transition-state theory on r2SCAN+rVV10 run on (2×1)-reconstructed Si(100) with each dimer capped by one OH and one H (OH groups all on the same side of the row), HfCl4 adsorbed, supercell area 1.18 nm², p_gas = 10 Pa (remark: not checked against measurements) finished: log10(equilibrium coverage) of the molecularly adsorbed species at 250 °C, as a fraction of sites and with reactions neglected = -2.5
ωB97M-V//r2SCAN+rVV10 run on β-Si3N4(0001) with 6.0 OH and 6.0 NH per nm², reaction O-H* + HfCp2Me2 → O-Hf(C5H5)Me2* + CpH (HfCp2Me2 = bis(cyclopentadienyl)dimethylhafnium), 1.50 nm² cell (remark: r2SCAN+rVV10 missed its lab check on barriers; the slab has a lower form) finished: activation energy from the adsorbed state = 1.84 eV, transition-state level, with the zero of energy at the separated reactants = 1.07 eV
PBEsol on rescaled r2SCAN geometries run on Ir (Fm-3m), isolated 1.78 nm thick (111) slab, 8 atomic layers thick, top surface covered by an ordered fluorine overlayer at 7.8 atoms nm⁻², T = 300 K, current ∥ [1-21] (remark: not checked against measurements) finished: ballistic conductance per unit width for a Fermi level shift of -0.2 eV = 35.9 G₀/nm, ballistic conductance per unit width for a Fermi level shift of -0.1 eV = 35.0 G₀/nm, ballistic conductance per unit width for a Fermi level shift of +0.1 eV = 34.0 G₀/nm, ballistic conductance per unit width for a Fermi level shift of +0.2 eV = 34.5 G₀/nm
rev-vdW-DF2//r2SCAN+rVV10 run on copper (111) surface, bare before adsorption, with 18.2 × 10¹⁴ Br atoms/cm² adsorbed, reaction 1/2 Br2(g) → Br(surface), cell area 0.66 nm² (remark: r2SCAN+rVV10 missed its lab check; a rebuilt layer, which a real surface needn't reach) finished: mean differential reaction energy over the range from zero to this coverage = -0.95 eV, mean reaction energy between 13.7 nm⁻² and this coverage = -0.33 eV
ωB97X-D3(BJ) run on gas-phase insertion pathway from SiHCl3 + SiCl2 to SiHCl2SiCl3 finished: length of the reacting Si–Cl bond in the first reactant = 2.03 Å, Mayer bond order of the reacting Si-Cl bond in the first reactant = 1.22, Hirshfeld partial charge on the Si atom of the first reactant = 0.35 e
r2SCAN+rVV10 with PBEsol's Born charges and ε∞ run on rutile TiO2 supercell of 8 formula units containing 1 titanium vacancy and 2 W substituting for Ti, lowest arrangement found, stress-free, space group C2/m, the ideal rutile cell's axes a ≤ b, single domain at 0 K and fixed strain (remark: this method missed its lab check; its symmetry isn't settled; undoped rutile TiO2 comes out much too soft) finished: large-signal permittivity along b over ±1 MV/cm = 93.1, ΔPb from 0 to 1 MV/cm (E ∥ b) = 8.16 μC/cm², stored energy density U under an electric field of 1 MV/cm along b = 3.97 J/cm³
B3LYP-D4/C-PCM with 12 explicit outer waters run on [Zn(C2H6O2)(H2O)4]²⁺(aq), octahedral, singlet, ligand bound by 2 alcohol OH, protonated at coordinated alcohol O ×2; ligand, in any protonation state: ethylene glycol finished: mean bond length from Zn to the ligand's alcohol OH = 2.181 Å, mean Zn–O(water) bond distance = 2.113 Å, number of hydrogen bonds accepted from the solute by outer-shell water molecules = 9, total number of HBs accepted from the outer solvating waters = 3
transition-state theory on r2SCAN+rVV10 run on bare tungsten(110), reaction [C3H8N]* + Hf(NMe2)4 → NMe2* + [C3H8N]Hf(NMe2)3* (Hf(NMe2)4 = tetrakis(dimethylamido)hafnium) at a full inhibitor layer of trimethylamine (bound by NMe3 → C3H8N* + ½ H2; 3.4 per nm²), less one molecule per cell,, supercell area 1.48 nm², p_gas = 10 Pa (remark: not checked against measurements; an unconfirmed saddle; the product can fall back, so it assumes a further step that takes 1 s; with estimated vibrations) finished: log10 of the net turnover frequency in s⁻¹ at 150 °C, neglecting competing reactions = -20.4, log10 of the net turnover frequency in s⁻¹ at 250 °C, neglecting competing reactions = -20.2, log10 of the net turnover frequency in s⁻¹ at 350 °C, neglecting competing reactions = -20.1